Calculations on double perovskite TaHoEu2O6 with r²SCAN yield a calculated density of 8.98 g/cm^3 and an energy relative to the most stable decomposition products of -16 meV atom⁻¹.